Compound & Space group & Case & Functional & Remark & Result \\
\hline
InSn & P-1 & - & mBEEF & - & density of states within about 0.2 eV of the Fermi level 0.473 states/eV per atom; mean Fermi velocity 13.21 10⁵ m/s \\
CdTi5 & P-6m2 & at 10 GPa & OFR2 & - & density of states within about 0.2 eV of the Fermi level 0.818 states/eV per atom \\
TiMnCoSn & F-43m & +1.5% biaxial strain in the (001) plane & r2SCAN-L & - & density of states within about 0.2 eV of the Fermi level 0.173 states/eV per atom; mean Fermi velocity 1.391 10⁵ m/s; energy relative to the unstrained cell 6.622 meV/atom; mean in-plane stress, positive in tension 5.048 GPa \\
PtAl4 & R-3m & - & DFT-PBEsol & - & density of states within about 0.2 eV of the Fermi level 0.385 states/eV per atom \\
TaW4 & I4/mmm & - & vdW-DF-cx & - & density of states within about 0.2 eV of the Fermi level 0.326 states/eV per atom \\
Pt2AuZn3 & P4/mmm & - & optB88-vdW & - & density of states within about 0.2 eV of the Fermi level 0.265 states/eV per atom \\
EuIn2O4I & P4/mmm & - & LDA+U+SOC & - & density of states within about 0.2 eV of the Fermi level 0.187 states/eV per atom; largest spin moment on one atom 5.910 μB; largest orbital moment on one atom, in size 0.727 μB \\
molybdenum diarsenide & C2/m & - & DFT (r2SCAN) & - & density of states within about 0.2 eV of the Fermi level 0.328 states/eV per atom \\
YNi2In & P63/mmc & - & DFT (r2SCAN) & - & density of states within about 0.2 eV of the Fermi level 0.677 states/eV per atom \\
LaYAgZn & F-43m & - & DFT (LDA) & - & density of states within about 0.2 eV of the Fermi level 1.056 states/eV per atom; mean Fermi velocity 3.143 10⁵ m/s \\
Cr6N & P-31m & on the lattice of Cr6O & DFT (r2SCAN) & - & density of states within about 0.2 eV of the Fermi level 1.044 states/eV per atom \\
ordered SrRu2GeAs0.5P0.5 & Amm2 & - & HSEsol+SOC & doubtful & density of states within about 0.2 eV of the Fermi level 0.319 states/eV per atom \\
YAu2Ge2 & I4/mmm & - & DFT-PBEsol & - & density of states within about 0.2 eV of the Fermi level 0.255 states/eV per atom \\
MoSi2-type Ti2Zn & - & - & DFT (r2SCAN) & - & density of states within about 0.2 eV of the Fermi level 0.838 states/eV per atom; mean Fermi velocity 3.041 10⁵ m/s \\
CaSn & Cmcm & - & DFT-PBEsol & - & density of states within about 0.2 eV of the Fermi level 0.529 states/eV per atom; mean Fermi velocity 4.161 10⁵ m/s; shear modulus (Hill average) 24.07 GPa; Young's modulus (Hill average) 60.57 GPa; Poisson's ratio (Hill average) 0.258; longitudinal speed of sound in a polycrystal 4.055 km/s \\
W2Ru & P4/mmm & on the lattice of Ta2Ru & MN15-L & - & density of states within about 0.2 eV of the Fermi level 1.355 states/eV per atom \\